Task: estimate the r2SCAN result for Rh4Zn3Sn in P4/mmm.
Answer: density 10.71 g/cm³, energy above competing phases -3 meV/atom, cohesive energy 4.21 eV/atom and states at Fermi level 0.30 per eV per atom

Q: What does PBEsol give for orthorhombic LaIrIn$_2$ in Cmcm, no. 63?
A: The formation energy is -0.58 eV per atom.

Q: What does HSE06 give for trigonal Cd$_2$SeS in P3m1, no. 156?
A: The theoretical least direct gap is 1.73 eV and the theoretical band gap with spin-orbit coupling is 1.62 eV.

Q: What does r2SCAN give for orthorhombic SrCd$_3$O$_4$ in Cmmm, no. 65 (gap: HSE06, wavelength: 589, thickness: 500)?
A: The theoretical Kane energy of the transition across the least direct gap is 0.00 eV.

Q: What does the Bethe-Salpeter equation for an X-ray absorption spectrum (on r²SCAN's bands) give for rhombohedral Bi$_6$TeO$_{12}$ in R-3, no. 148 (remark: at one of O's 2 sites)?
A: The cross-section at the first peak of the O K edge by the Bethe-Salpeter equation is 1.58 Mb.

Q: What does r2SCAN give for the (1 1 2) face of tetragonal Fe$_7$PtN$_2$ in P4/mmm, no. 123?
A: The surface energy is 2.04 J/m².

Q: What does r2SCAN give for Zr4C2O in C2/m?
A: The formation energy is -1.43 eV per atom.

In the lab, WS2 (P63/mmc) shows a band gap of 1.35 eV (2H, bulk).
Q: What does HSE06 give for tungstenite (WS$_2$) in P6$_3$/mmc, no. 194?
A: The theoretical band gap is 1.57 eV.

Task: estimate the r2SCAN result for trigonal Mg$_2$ZnAs$_2$ in P3m1, no. 156.
Answer: formation energy -0.60 eV per atom

Q: What does an optimally tuned hybrid (PBE-based) give for rhombohedral CdCN$_2$ in R-3m, no. 166?
A: The tuned share of exact exchange at short range is 27.6 % and the spread of the Wannier function that it's tuned on is 4.64 Å².

Q: What does r²SCANh give for rhombohedral Mg$_3$TeO$_6$ in R-3, no. 148?
A: The volume is 10.9 Å³ per atom.

Q: What does r2SCAN give for tetragonal In$_4$PbBi$_3$ in I4/mcm, no. 140?
A: The formation energy is 0.03 eV per atom.